Calculated properties

We ran r2SCAN+rVV10 on the reaction O-H* + O-Ta(NMe2)4* → (O)2Ta(NMe2)3* + HNMe2 (later ligand exchange; following O-H* + Ta(NMe2)5 → O-Ta(NMe2)4* + HNMe2; the grafted Ta is bonded to one O of the surface) on (101) face of α-cristobalite (SiO2) bearing 4.9 single silanols (≡Si–OH) per square nanometre (simulation box cross-sectional area: 1.63 nm2) and found that its length of the new Ta-O bond in the product is 1.99 Å.